HSE06-D3(BJ)//r²SCAN+rVV10 with a CCSD(T) cluster correction run on amorphous SiO2 with 4.1 Si-CH3 per nm², etch step (*O)2Si(CH3)2 + HF(g) + H2O(g) → (*O)2SiF(CH3) + CH4(g) + H2O(g) (HF replacing CH3, with H2O as the proton's relay), at the Si that starts bonded to O at 1.64, O at 1.65, C at 1.84 and C at 1.85 Å, whose 1.85 Å bond breaks, 1.45 nm² cell (remark: r2SCAN+rVV10 missed its lab check on barriers; may include the release of crowding strain; one patch of a glass that a learned potential made; one site of one small amorphous model) finished: activation barrier (from the adsorbed state) = 2.35 eV, transition-state energy (relative to the separated reactants) = 1.49 eV, reverse barrier (from the adsorbed products) = 3.56 eV